Calculated properties

Formula; Symmetry; Case; Functional; Result
BaCuAs2; Cmcm, #63; -1% (001) biaxial strain; PET-MAD-S 1.6 (machine-learned potential); "total energy per atom referenced to zero strain 1.657 meV atom⁻¹; mean in-plane normal stress in the tension-positive convention -1.190 GPa"
InGa3As4; Pmm2, #25; +1% (010) biaxial strain; GFN1-xTB (tight binding); "total energy per atom referenced to zero strain 1.599 meV atom⁻¹; mean in-plane normal stress in the tension-positive convention 1.066 GPa"
cinnabar-type mercury(II) selenide; -; +3% biaxial strain in (11-20), no Poisson relaxation; PBEsol+D3(BJ); "total energy per atom referenced to zero strain 12.23 meV atom⁻¹; mean in-plane normal stress in the tension-positive convention 2.740 GPa"
AgNCO; Cmcm, #63; +1% (100) biaxial strain; rVV10; "total energy per atom referenced to zero strain 0.204 meV atom⁻¹; mean in-plane normal stress in the tension-positive convention 0.223 GPa"
MgPb3SnS5; R3m, #160; under uniaxial strain of -1.2% in the [0001] direction; GGA-PBEsol; "total energy per atom referenced to zero strain 0.641 meV atom⁻¹; tension-positive uniaxial stress -0.718 GPa"
SnGeO4; I-4m2, #119; -2.4% (001) biaxial strain; GGA-PBEsol; "total energy per atom referenced to zero strain 11.12 meV atom⁻¹; mean in-plane normal stress in the tension-positive convention -6.013 GPa"
open-framework elemental silicon (Si24); -; uniaxial [010] strain of +1.6%, laterally clamped; LDA; "total energy per atom referenced to zero strain 3.337 meV atom⁻¹; tension-positive uniaxial stress 3.116 GPa"
PNO; I212121; -1.6% uniaxial strain along [100]; r2SCAN+D4; "total energy per atom referenced to zero strain 0.996 meV atom⁻¹; tension-positive uniaxial stress -1.650 GPa"